Computed values

formula; case; theory; remark; ¹¹⁵In nuclear quadrupole coupling constant [MHz]
bixbyite In2O3; Zr(In)–V(In) center, charge -1, spin 1/2, on the In site with 6 O at a mean 2.18 Å and the In site with 6 O at a mean 2.19 Å, about C1 symmetry, nucleus: In with 6 O at 2.10 to 2.27 Å, 2.22 Å from the atom with the most spin; PBEsol on HSE06 geometries; "this charge is never the stable one; the sign means little, as η is near 1"; 154